{"formula": "marcasite-type iron diselenide", "sg": "Pnnm, orthorhombic", "case": "(100) facet, 7.1 Å thick", "xc": "r²SCAN", "remark": "doubtful", "surface energy [J/m2]": 1.7}
{"formula": "hexagonal vanadium disilicide", "case": "(0001) facet, 8.4 Å thick", "xc": "r²SCAN", "remark": "doubtful: it includes the strain energy of another functional's geometry", "surface energy [J/m2]": 2.1}
{"formula": "baddeleyite-type hafnium(IV) oxide", "case": "(010) facet, 5.2 Å thick", "xc": "MACE-MPA-0 (machine-learned potential)", "surface energy [J/m2]": 2.4}
{"formula": "Si₂CGe", "sg": "Pmn2₁, orthorhombic", "case": "(100) facet, 6.5 Å thick", "xc": "GGA-PBEsol", "surface energy [J/m2]": 0.9}
{"formula": "Co2ZrSi2", "sg": "I4/mmm", "case": "(100) surface, 7.4 Å film", "xc": "LDA", "remark": "doubtful: it includes the strain energy of another functional's geometry", "surface energy [J/m2]": 3.0}
{"formula": "IrLaSi₃", "sg": "I4mm, tetragonal", "case": "(100) facet, 8.5 Å thick", "xc": "BLYP", "remark": "doubtful: it includes the strain energy of another functional's geometry", "surface energy [J/m2]": 0.7}
{"formula": "TiZrN₂", "sg": "Pmmn, orthorhombic", "case": "(100) facet, 7.7 Å thick", "xc": "PET-OMat-S (machine-learned potential)", "surface energy [J/m2]": 2.1}
{"formula": "NiCoFe", "sg": "I4mm, tetragonal", "case": "(100) facet, 3.7 Å thick", "xc": "MEAM (force field)", "surface energy [J/m2]": 2.2}
{"formula": "hcp elemental ruthenium", "sg": "P6₃/mmc, hexagonal", "case": "(0001) facet, 4.3 Å thick", "xc": "GGA-PBEsol", "remark": "doubtful: it includes the strain energy of another functional's geometry", "surface energy [J/m2]": 2.9}
{"formula": "NbTaP₄", "sg": "Cm, monoclinic", "case": "(010) facet, 4.9 Å thick", "xc": "PET-MAD-S 1.6 (machine-learned potential)", "surface energy [J/m2]": 2.1}
{"formula": "AlGa₄Sb₅", "sg": "R3m, rhombohedral", "case": "(11-20) facet, 6.5 Å thick", "xc": "PBE+D3", "remark": "doubtful: it includes the strain energy of another functional's geometry", "surface energy [J/m2]": 0.7}
{"formula": "Heusler InAu₂Sc", "case": "(110) facet, 9.5 Å thick", "xc": "GGA-PBEsol", "surface energy [J/m2]": 1.1}
{"formula": "ScLa₃", "sg": "P6₃/mmc, hexagonal", "case": "(0001) facet, 11.3 Å thick", "xc": "GGA-PBE", "remark": "doubtful: it includes the strain energy of another functional's geometry", "surface energy [J/m2]": 0.8}
{"formula": "Si₅C₃Ge₂", "sg": "C2, monoclinic", "case": "(100) facet, 11.4 Å thick", "xc": "LDA", "remark": "doubtful: it includes the strain energy of another functional's geometry", "surface energy [J/m2]": 2.0}
{"formula": "Au₂Y₃", "sg": "P4/mbm, tetragonal", "case": "(100) facet, 12.1 Å thick", "xc": "r²SCAN", "remark": "doubtful: it includes the strain energy of another functional's geometry", "surface energy [J/m2]": 1.2}
{"formula": "MnP-type nickel monosilicide", "sg": "Pnma, orthorhombic", "case": "(100) facet, 10.2 Å thick", "xc": "r2SCAN+rVV10", "surface energy [J/m2]": 2.6}
{"formula": "MoW₂Si₄Ge₂", "sg": "C2, monoclinic", "case": "(001) facet, 13.4 Å thick", "xc": "GGA-PBE", "surface energy [J/m2]": 1.5}
{"formula": "Zr3C2N", "sg": "P6322", "case": "(10-10) surface, 4.9 Å film", "xc": "GGA-PBEsol", "surface energy [J/m2]": 3.0}
{"formula": "Mo3Ge2Si4", "sg": "C2/m", "case": "(001) surface, 6.2 Å film", "xc": "PET-OMat-S (machine-learned potential)", "surface energy [J/m2]": 1.7}
{"formula": "PtIrSi₂", "sg": "P2₁/m, monoclinic", "case": "(010) facet, 5.3 Å thick", "xc": "GGA-PBEsol", "surface energy [J/m2]": 2.1}
{"formula": "AlGaInBSb₄", "sg": "Cm, monoclinic", "case": "(010) facet, 4.3 Å thick", "xc": "PET-MAD-S 1.6 (machine-learned potential)", "surface energy [J/m2]": 0.4}
{"formula": "rutile SnO2", "sg": "P42/mnm", "case": "(110) surface, 13.5 Å film", "xc": "TPSS", "remark": "doubtful: it includes the strain energy of another functional's geometry", "surface energy [J/m2]": 1.1}
{"formula": "Al₂PAs", "sg": "P3m1, trigonal", "case": "(11-20) facet, 7.9 Å thick", "xc": "GGA-PBE", "surface energy [J/m2]": 0.7}
{"formula": "Al₂Ga₂PdGe", "sg": "R3m, rhombohedral", "case": "(11-20) facet, 8.6 Å thick", "xc": "GGA-PBE", "remark": "doubtful: it includes the strain energy of another functional's geometry", "surface energy [J/m2]": 0.7}